{"compound": "orthorhombic ordered Mg0.5Cd0.5S0.5Se0.5", "space_group": "No. 26", "system": "antimony dopant on a selenium site (SbSe), 1/8 substitution", "method": "GGA-PBEsol", "M_tot per cell [Bohr magnetons]": 1, "largest on-site spin moment [Bohr magnetons]": 0.330}